Calculations on Ta2SiO7 (P2/c) with r2SCAN+rVV10 yield a theoretical least direct gap of 3.76 eV.
Calculations on BiSbSe3 (P21/m) with r2SCAN+rVV10 yield an energy of formation of -0.35 eV per atom.
With HSE06, we obtain for MgGeP2 (Pna21) a theoretical least direct gap of 2.38 eV, a density of 2.98 g/cm³ and an energy above competing phases of 4 meV/atom. When MgGeP2 (sphalerite, F-43m) is measured, the band gap is 2.0 eV and the density is 2.92 g/cm³ (298 K, X-ray).
With r2SCAN, we obtain for BaSr2Be6As6 (P-31m) a volume of 19.7 Å³ per atom.